{"compound": "hydroxylated α-cristobalite SiO2(101) (4.9 single silanols/nm²) after adsorption of 0.6 HF/nm²", "system": "1.63 nm² cell", "method": "r2SCAN+rVV10", "remark": "from a provisional projection", "mean F-Si ICOHP (added F bonded to 1 Si) [eV]": -8.80, "mean F-Si bond order ICOBI (added F bonded to 1 Si)": 0.64}